[r2SCAN] ordered Ga0.125Al0.875N (Cm), Cr substitutional on Ga, chemically ordered alloy: shortest Cr–N bond length, q = +3 = 1.76 Å, Cr off-site displacement, q = +3 = 0.02 Å, shortest Cr–N bond length, q = +2 = 1.81 Å, Cr off-site displacement, q = +2 = 0.03 Å, shortest Cr–N bond length, q = +1 = 1.87 Å, Cr off-site displacement, q = +1 = 0.03 Å
[HSE06] zinc-blende BN, Cr interstitial: shortest Cr–N bond length, q = +3 = 1.85 Å, shortest Cr–B bond length, q = +2 = 1.83 Å, shortest Cr–B bond length, q = +1 = 1.79 Å, shortest Cr–B bond length, q = 0 = 1.78 Å, shortest Cr–B bond length, q = -2 = 1.81 Å
[DD-RSH-CAM] w-AlN, Cr substitutional on Al: shortest Cr–N bond length, q = -2 = 2.14 Å, Cr off-site displacement, q = -2 = 0.09 Å
[DD-RSH-CAM] ordered Sc0.125Al0.875N (Cm), Cr substitutional on Sc, chemically ordered alloy: shortest Cr–N bond length, q = -1 = 2.04 Å, Cr off-site displacement, q = -1 = 0.07 Å